First-principles data

BEEF-vdW run on Cd2HgZn3S6 [P3m1], neutral Cd vacancy (site 1 of 2), 36-atom cell, from the pure elements (remark: doubtful: it includes the strain energy of another functional's geometry) finished: formation energy = 3.17 eV
HSE06 hybrid DFT run on Sc3CoIn2 [P4/mmm], neutral scandium monovacancy (12-fold site), 24-site supercell, all Δμ = 0 relative to the elemental phases (remark: doubtful: it includes the strain energy of another functional's geometry) finished: formation energy = 1.60 eV
r2SCAN meta-GGA run on NbPd12Sn3 [P4/mmm], neutral Sn-on-Pd antisite (site 2 of 5), 32-atom cell, from the pure elements finished: formation energy = 2.24 eV
MACE-MPA-0 (machine-learned potential) run on PbCd5S3Se3 [Cm], neutral selenium monovacancy (site 3 of 3), 36-site supercell, all Δμ = 0 relative to the elemental phases finished: formation energy = 2.18 eV
HSE06 hybrid DFT run on ScAgGa [P-6m2], neutral scandium monovacancy, 36-site supercell, all Δμ = 0 relative to the elemental phases (remark: doubtful: it includes the strain energy of another functional's geometry) finished: formation energy = 2.49 eV
r2SCAN+SOC run on Ca3Zn8In3 [C2/m], neutral indium monovacancy (8-fold site), 28-site supercell, all Δμ = 0 relative to the elemental phases (remark: doubtful: it includes the strain energy of another functional's geometry) finished: formation energy = 1.39 eV
DFT (PBEsol) run on Ti3Bi [C2], neutral bismuth monovacancy, 32-atom host supercell, Ti-rich regime finished: formation energy = 1.82 eV
MACE-MPA-0+D3(BJ) (machine-learned potential) run on SrCaSi [F-43m], neutral silicon monovacancy, 24-site supercell, all Δμ = 0 relative to the elemental phases finished: formation energy = 2.09 eV